Computed values

| crystal | space group | case | theory | result |
|---|---|---|---|---|
| Ti3Ge | #223 | Ga_{Ge} defect, substitution level 1/8 | HSE06 hybrid DFT | density of states within about 0.4 eV of the Fermi level 1.017 states/eV per atom |
| Ba2NiSi3 | #189 | Ge_{Si} defect (site 1 of 2), substitution level 1/18 | DFT (PBEsol) | substitution energy -0.08 eV |
| Cd6SSe3Te2 | #6 | neutral v_{Cd} defect (site 5 of 6), 24-atom supercell | SCAN | theoretical widest gap near the Fermi level 0.867 eV; theoretical gap between filled and empty levels 0.000 eV |
| ScTeI | - | sheet | r2SCAN+rVV10 | electron affinity 4.37 eV |
| BaMg2As2 | #139 | (100)-oriented surface, 12.9 Å thick film | r2SCAN meta-GGA | ionization energy 3.96 eV |
| BaPdZn2 | Cmcm | Co substituting for Pd, 1 in 8 | HSE06 hybrid DFT | substitution energy 2.86 eV |
| MgPb2SSe2 | #44 | - | DFT (PBEsol) | formation energy -0.76 eV per atom |
| FrGaS2 | #15 | (001)-oriented surface, 8.2 Å thick film | DFT (PBEsol) | surface energy 0.43 J/m² |